B3 Ba6 S12 Sb1 (space group P21/c, #14)
functional: rev-vdW-DF2
lattice parameter a: 12.868 Å
lattice constant b: 21.056 Å
cell length c: 8.356 Å
angle β between lattice vectors a and c: 101.54 degrees